At the r²SCAN+rVV10 level, the etch step (*Si)GeH2Cl + HF(g) → *SiH + GeH2ClF(g) (HF breaking the last Ge-Si back bond) on Si(111) with a monolayer of H (one on each outermost Si atom) (1.15 nm² supercell) (remark: its k-points omit Γ, so the gap may be too wide) shows a slab valence band maximum (VBM) including surface states, relative to vacuum, before reaction of -5.34 eV, an E$_{LUMO}$ (slab, before reaction, vs. vacuum) of -3.91 eV and a slab HOMO energy vs. vacuum after reaction, with any gas-phase product removed of -5.05 eV.
At the r²SCAN+rVV10 level, the etch step (*O)SiF3 + COF2(g) → *OCOF + SiF4(g) (COF2 breaking the last Si-O back bond; once the site has reacted with 2 HF) on α-cristobalite SiO2(101) with 4.9 single silanols per nm² (1.63 nm² cell) shows a slab HOMO energy vs. vacuum after reaction, with any gas-phase product removed of -8.20 eV, a vacuum-aligned lowest unoccupied level of the product slab, free of gaseous products of -1.57 eV and a post-reaction outward dipole of the simulation cell minus that of the pre-reaction surface (any gas-phase product excluded) of 0.03 e Å.
According to r²SCAN+rVV10, a full inhibitor layer of (dimethylamino)trimethylsilane (bound by SiMe3(NMe2) + H* → SiC3H9* + C2H7N) on amorphous Al2O3 with 7.2 OH per nm² (1.11 nm² cell, 2.7 molecules per nm²) (remark: one patch of a glass that a learned potential made; the slab has a lower form) has an absolute energy of the slab's highest occupied level (vs. vacuum) of -6.45 eV and an E$_{LUMO}$ of the slab relative to E$_{vac}$ of -2.37 eV.
According to r²SCAN+rVV10, an inhibitor layer of methanesulfonic acid (bound by MeSO3H + NH2* → CH3SO3* + NH3) on NH$_{2}$/NH-terminated amorphous Si$_{3}$N$_{4}$ (4.3 NH$_{2}$/nm², 4.3 NH/nm²) (1.16 nm² periodic slab, molecular surface concentration 0.9 nm⁻²) (remark: one patch of a glass that a learned potential made; the slab has a lower form) has an absolute energy of the slab's highest occupied level (vs. vacuum) of -4.77 eV and an E$_{LUMO}$ of the slab relative to E$_{vac}$ of -0.86 eV.
At the r²SCAN+rVV10 level, initially bare wurtzite ZnO(10-10), after adsorbing 1.5 HCl per nm² (1.34 nm² cell) shows an E$_{HOMO}$ of the slab (vs. vacuum level) of -6.76 eV and a conduction band edge position of the slab vs. vacuum of -5.45 eV.
At the r²SCAN+rVV10 level, the etch step Cl2(g) → Cl (on 1 O) + Cl (on 1 Zn) (Cl2 breaking its Cl-Cl bond) on bare a-InGaZnO$_{4}$ (1.16 nm² supercell) (remark: one patch of a glass that a learned potential made) shows a slab valence band maximum (VBM) including surface states, relative to vacuum, before reaction of -7.24 eV, an E$_{LUMO}$ (slab, before reaction, vs. vacuum) of -5.32 eV and a Δμ$_{z}$ per cell (surface with adsorbed products − initial surface, z pointing out of the surface) of -0.07 e Å.
According to HSE06//r²SCAN+rVV10, originally adsorbate-free diamond(100) with rows of non-buckled dimers in 2×1 order, with 23.7 F nm⁻² added by adsorption (surface unit cell of 1.01 nm²) (remark: a rebuilt layer, which a real surface needn't reach; r2SCAN+rVV10 missed its lab check on level shifts; r2SCAN+rVV10's magnetism here may be an artefact) has an E$_{HOMO}$ of the slab (vs. vacuum level) of -9.34 eV and a conduction band edge position of the slab vs. vacuum of -5.17 eV.
At the r²SCAN+rVV10 level, the etch step ClF3(g) → ClF2 (on 1 Ge) + F (on 1 Ge) (ClF3 breaking its Cl-F bond) on unpassivated (100) surface of germanium with p(2×2)-ordered asymmetric dimers (1.28 nm² supercell) (remark: its k-points omit Γ, so the gap may be too wide) shows a slab valence band maximum (VBM) including surface states, relative to vacuum, before reaction of -4.99 eV and an E$_{LUMO}$ (slab, before reaction, vs. vacuum) of -4.58 eV.
At the r²SCAN+rVV10 level, F-modified monoclinic HfO$_{2}$(001) carrying 7.6 bridging F per nm², after each of 3.8 O per nm² was replaced by 2 F (surface unit cell of 1.05 nm²) (remark: the starting surface has a lower form) shows an E$_{HOMO}$ of the slab (vs. vacuum level) of -9.38 eV and a conduction band edge position of the slab vs. vacuum of -4.66 eV.
According to r²SCAN+rVV10, the etch step Cl2(g) → Cl (on 1 Mg) + Cl (on 1 O) (Cl2 breaking its Cl-Cl bond) on adsorbate-free MgO(100) (1.41 nm² supercell) has a slab valence band maximum (VBM) including surface states, relative to vacuum, before reaction of -5.46 eV, an E$_{LUMO}$ (slab, before reaction, vs. vacuum) of -1.39 eV and a transition-state shift in the cell's outward dipole moment, referenced to the surface before the step of -0.80 e Å.
According to r²SCAN+rVV10, the clean monoclinic ZrO$_{2}$(-111) surface (surface unit cell of 1.33 nm²) has an E$_{HOMO}$ of the slab (vs. vacuum level) of -6.88 eV and a conduction band edge position of the slab vs. vacuum of -2.71 eV.
According to r²SCAN+rVV10, an inhibitor layer of aniline (bound by aniline + OH* → C6H6N* + H2O) on amorphous TiO$_{2}$ with 4.1 OH/nm² (1.46 nm² periodic slab, molecular surface concentration 0.7 nm⁻²) (remark: one patch of a glass that a learned potential made) has an absolute energy of the slab's highest occupied level (vs. vacuum) of -5.87 eV and an E$_{LUMO}$ of the slab relative to E$_{vac}$ of -4.60 eV.